[r2SCAN meta-GGA] B at a (20-21)[1-210] STGB in hcp Ru, solute coverage of 1.39 nm⁻² (remark: this method missed its lab check): energy change on moving the solute from its most stable bulk Ru site to the most stable segregation site (negative if bound) = -1.56 eV